Calculations on C18H8B2N4O4 (space group P-1) with r2SCAN+D3(BJ) (remark: doubtful) yield an electron effective mass of 2.49 electron masses.

With DFT (r2SCAN), we obtain for rhombohedral ordered Mg₀.₃₇₅Hg₀.₆₂₅S (space group R3m) an electron effective mass of 0.10 electron masses.

Calculations on C22H24S2 (space group P-1) (at 0.5 GPa) with HSE06+D3 (remark: doubtful) yield an electron effective mass of 3.78 electron masses.

With hybrid DFT (HSE06), we obtain for trigonal SiC (space group P3m1) (+2% biaxial strain in the (11-20) plane, other dimensions held) an electron effective mass of 0.35 electron masses. Experimentally, unstrained SiC (phase not stated) has an electron mass of 0.6 m_e (mean value).

Calculations on zincblende Si₀.₅Ge₀.₅ (-1% uniaxial strain along [001]) with rSCAN yield an electron effective mass of 0.27 electron masses.

With DFT-PBEsol, we obtain for rhombohedral Na₂AgTlF₆ (space group R3) an electron effective mass of 0.57 electron masses.

With vdW-DF2, we obtain for Pb5ZnSe6 (space group C2/m) (remark: doubtful) an electron effective mass of 0.19 electron masses.

Calculations on rhombohedral KMg₄Sb₃ (space group R3̄m) with DFT (r2SCAN) yield an electron effective mass of 0.30 electron masses.

Calculations on orthorhombic Sr₄TaNbN₂O₆ (space group Amm2) with TASK (remark: doubtful) yield an electron effective mass of 0.34 electron masses.

With MVS, we obtain for cubic BaCaRuGaO₆ (space group F4̄3m) (remark: not the ground state) an electron effective mass of 1.18 electron masses.

With DFT (LDA), we obtain for trigonal Cd₂Mg₂SeTe₃ (space group P3m1) an electron effective mass of 0.10 electron masses.

With SOGGA, we obtain for hcp Ar an electron effective mass of 0.61 electron masses. As measured, Ar (solid, Fm-3m) has an electron mass of 0.45 m_e (from Wannier series of methyl iodide impurity, impurity absorption spectra).

Calculations on orthorhombic B₆NP₅ (space group Pmm2) (-1.5% biaxial strain in the (001) plane) with GFN1-xTB (tight binding) (remark: doubtful) yield an electron effective mass of 0.61 electron masses.

Calculations on tetragonal Nb₉AsO₂₅ (space group P4/n) (+3% uniaxial strain along [110]) with DFT-PBEsol yield an electron effective mass of 1.03 electron masses.

Calculations on monoclinic V₂Se₃SH₂ (space group Cm) with DFT (LDA) (remark: doubtful) yield an electron effective mass of 0.86 electron masses.

Calculations on monoclinic Na₂ScAsSe₂S₂ (space group P2/m) (on the lattice of Na2ScSbSe2S2) with DFT-PBEsol yield an electron effective mass of 0.25 electron masses.

With TASK, we obtain for Pb3Be3S2Se4 (space group Cm) (-0.75% uniaxial strain along [010]) (remark: doubtful) an electron effective mass of 1.06 electron masses.

Calculations on Sc2Te2ClBr (space group Cm) with DFT (LDA) yield an electron effective mass of 1.42 electron masses.

With rMGGAC, we obtain for hexagonal ordered Ga₀.₅Al₀.₅Se (space group P6̄m2) (-3% biaxial strain in the (0001) plane) an electron effective mass of 0.73 electron masses.

With DFT (r2SCAN), we obtain for Cs4Mg2Cd2Sb3As (space group Fmm2) (at 1.5 GPa) an electron effective mass of 0.23 electron masses.

Calculations on monoclinic C₆Cl₆ (space group P2₁/c) with r2SCAN+D3(BJ) yield an electron effective mass of 0.87 electron masses.

With optB88-vdW, we obtain for triclinic C₇H₁₀NO₅P (space group P1̄) an electron effective mass of 3.01 electron masses.

Calculations on triclinic C₁₂H₁₆Cl₄N₂O₆Pt (space group P1̄) (at 2 GPa) with r2SCAN+D3(BJ) yield an electron effective mass of 1.82 electron masses.

Calculations on monoclinic Ca₂CdO₂I₂ (space group C2/m) with DFT-PBEsol yield an electron effective mass of 0.31 electron masses.